{"formula": "β-Ga2O3", "sg": "C2/m", "case": "Mg on Ga's site, on the Ga site with 6 O neighbours at a mean 2.00 Å, net spin 2 μB at charge +1 and 1 μB at charge 0, in a metastable form at charge 0", "xc": "HSE06 hybrid DFT", "remark": "the carrier changes its orbital on the way; from an extrapolated curve; such barriers missed their lab check, and real ones can be far lower", "nonradiative electron capture barrier in the Marcus approximation, charge state +1 before capture [eV]": 1.68}
{"formula": "monoclinic hafnia", "sg": "P2_1/c", "case": "gold at the hafnium position (Au_Hf), overall spin moment 0 μB when the defect charge is -3, 1 μB when it is -4", "xc": "r2SCAN meta-GGA", "remark": "it has rearranged away from the named sites; one charge is never the lowest (negative U); the host also self-traps holes; from an extrapolated curve; such barriers missed their lab check, and real ones can be far lower", "E_b (Marcus), hole capture, q = -4 [eV]": 1.30}
{"formula": "silicon", "case": "substitutional rhodium (Rh_Si), overall spin moment 0 μB when the defect charge is +1, 1 μB when it is 0", "xc": "r2SCAN meta-GGA", "remark": "other motions may carry the capture; the carrier changes its orbital on the way; such barriers missed their lab check, and real ones can be far lower", "nonradiative electron capture barrier in the Marcus approximation, charge state +1 before capture [eV]": 0.13}
{"formula": "beta-silicon nitride", "case": "silicon vacancy defect (Vac_Si), overall spin moment 2 μB when the defect charge is 0, 1 μB when it is -1", "xc": "HSE06 hybrid DFT", "remark": "a real capture probably passes through an excited state; such barriers missed their lab check, and real ones can be far lower", "E_b (Marcus), hole capture, q = -1 [eV]": 0.05}
{"formula": "α-aluminum oxide", "case": "rhodium at an interstitial site (Rh_i), overall spin moment 1 μB when the defect charge is 0, 0 μB when it is -1", "xc": "HISS", "remark": "one vibration describes it poorly; other motions may carry the capture; such barriers missed their lab check, and real ones can be far lower", "nonradiative electron capture barrier in the Marcus approximation, charge state 0 before capture [eV]": 0.04}
{"formula": "IGZO", "sg": "P2/m", "case": "gallium–oxygen divacancy (Vac_Ga–Vac_O), cation-ordered structure, O site coordinated by 2 Ga + 2 Zn (mean distance 1.99 Å), total magnetic moment 2 μB for q = +1 and 1 μB for q = 0", "xc": "DD-r2SCAN", "remark": "one charge is never the lowest (negative U); such barriers missed their lab check, and real ones can be far lower", "nonradiative electron capture barrier in the Marcus approximation, charge state +1 before capture [eV]": 0.37, "E_b (Marcus), hole capture, q = 0 [eV]": 0.02}
{"formula": "wurtzite GaN", "sg": "P63mc", "case": "Rh on Ga's site, net spin 1 μB at charge +1 and 2 μB at charge 0", "xc": "HSE06 hybrid DFT", "remark": "such barriers missed their lab check, and real ones can be far lower", "nonradiative electron capture barrier in the Marcus approximation, charge state +1 before capture [eV]": 0.57, "E_b (Marcus), hole capture, q = 0 [eV]": 0.28}
{"formula": "carbon", "sg": "Fd-3m", "case": "substitutional aluminum (Al_C), overall spin moment 1 μB when the defect charge is 0, 0 μB when it is -1", "xc": "r2SCAN meta-GGA", "remark": "the carrier changes its orbital on the way; such barriers missed their lab check, and real ones can be far lower", "E_b (Marcus), hole capture, q = -1 [eV]": 0.90}
{"formula": "zinc-blende SiGe", "sg": "F-43m", "case": "B on Si's site next to a vacancy of Ge, an ordered alloy, net spin 1 μB at charge 0 and 0 μB at charge -1", "xc": "DD-r2SCAN", "remark": "the same atoms are lower as another defect; the spin is unsure; a lower electronic state was found; such barriers missed their lab check, and real ones can be far lower", "nonradiative electron capture barrier in the Marcus approximation, charge state 0 before capture [eV]": 0.10, "E_b (Marcus), hole capture, q = -1 [eV]": 0.03}
{"formula": "α-quartz silicon dioxide", "sg": "P3_221", "case": "oxygen–silicon divacancy (Vac_O–Vac_Si), overall spin moment 0 μB when the defect charge is +2, 1 μB when it is +1, metastable arrangement when it is +2", "xc": "DD-r2SCAN", "remark": "a lower electronic state was found; it has rearranged away from the named sites; one charge is never the lowest (negative U); an unsure charge correction; other motions may carry the capture; the carrier changes its orbital on the way; one vibration describes it poorly; such barriers missed their lab check, and real ones can be far lower", "nonradiative electron capture barrier in the Marcus approximation, charge state +2 before capture [eV]": 0.80}
{"formula": "germanium", "case": "vacancy–fluorine defect pair (Vac_Ge–F_i), overall spin moment 2 μB when the defect charge is -1, 1 μB when it is -2", "xc": "DD-r2SCAN", "remark": "the spin is unsure; the carrier changes its orbital on the way; one vibration describes it poorly; such barriers missed their lab check, and real ones can be far lower", "nonradiative electron capture barrier in the Marcus approximation, charge state -1 before capture [eV]": 0.00, "E_b (Marcus), hole capture, q = -2 [eV]": 0.29}
{"formula": "monoclinic zirconium dioxide", "sg": "P2_1/c", "case": "tungsten at the zirconium position (W_Zr), overall spin moment 0 μB when the defect charge is +2, 1 μB when it is +1", "xc": "r2SCAN meta-GGA", "remark": "such barriers missed their lab check, and real ones can be far lower", "nonradiative electron capture barrier in the Marcus approximation, charge state +2 before capture [eV]": 0.29}
{"formula": "4H-silicon carbide", "sg": "P6_3mc", "case": "silicon divacancy (Vac_Si–Vac_Si), Si_h–Si_k site pair, M(q = -2) = 6 μ_B, M(q = -3) = 5 μ_B, metastable state for q = -2 and for q = -3", "xc": "HSE06 hybrid DFT", "remark": "the same atoms are lower as another defect; the pair isn't bound at some charges; such barriers missed their lab check, and real ones can be far lower", "nonradiative electron capture barrier in the Marcus approximation, charge state -2 before capture [eV]": 0.02}
{"formula": "bixbyite indium(III) oxide", "case": "copper at the indium position (Cu_In), In site, CN = 6 (O), d_avg = 2.19 Å, M = 2 μB (q = 0), 1 μB (q = -1), metastable at q = 0", "xc": "HSE06 hybrid DFT", "remark": "such barriers missed their lab check, and real ones can be far lower", "nonradiative electron capture barrier in the Marcus approximation, charge state 0 before capture [eV]": 0.02}